Simulation summary

According to HSE06 hybrid DFT, ordered In2S0.5Se2.5 (C2/m, no. 12) has a formation enthalpy of -0.55 eV atom⁻¹.

According to DFT (PBEsol), ReAlSn (I4mm, no. 107) has a bulk elastic modulus of 178 GPa.

At the HSE06 hybrid DFT level, Pt2In (P-1) shows a theoretical energy band gap of 0.00 eV.

At the r2SCAN meta-GGA level, HgP2 (Pna2_1, no. 33) (under uniaxial strain of -0.75% in the [001] direction) (remark: without LO-TO splitting) shows a maximum zone-center phonon frequency (no LO-TO splitting) of 464 cm^-1.

At the PET-OMat-S+D3(BJ) (machine-learned potential) level, Te4AsP3Se2 (Cm) shows a lowest ω_opt(Γ) (< 0 if imaginary) of 51.59 cm^-1.

According to HSE06 hybrid DFT, CaCu4P2 (R-3m, no. 166) has an elastic tensor component C33 of 147.1 GPa, an elastic tensor component C44 of 32.75 GPa, a ν_VRH of 0.307, an isotropic aggregate VP of 5.138 km s⁻¹, a polycrystalline transverse sound velocity of 2.713 km s⁻¹ and an elastic Debye temperature θD of 365.6 K.

According to DFT (PBEsol), Ti2N2O (I4/mmm, no. 139) has a V/N of 13.9 Å³/atom.

According to WC, Rh3MgIn2 (P-3m1, no. 164) (remark: doubtful: it includes the strain energy of another functional's geometry) has a mixing energy relative to RhIn and RhMg in the Pm-3m structure of -103.5 meV per atom.

According to r2SCAN meta-GGA, In3Ga2As4Sb (R3m, no. 160) (+2% equibiaxial strain in (0001)) has a V/N of 28.3 Å³/atom.

According to r2SCAN meta-GGA, NaRuF6 (P312, no. 149) (remark: without LO-TO splitting) has a maximum zone-center phonon frequency (no LO-TO splitting) of 658 cm^-1.

At the r2SCAN meta-GGA level, TaRhPtZn (I-4m2, no. 119) shows a lattice parameter a of 3.983 angstrom, a unit-cell edge length c of 7.482 angstrom, a ρ of 15.23 g/cc and an average distance from each atom to its closest neighbor of 2.732 angstrom.

At the DFT (PBEsol) level, Mg2CdSe2Te (Cmc2_1, no. 36) (under uniaxial strain of -3% in the [100] direction) shows an E(ε) − E(0) of 3.329 meV per atom and a uniaxial stress (+ tensile, − compressive) of -1.247 GPa.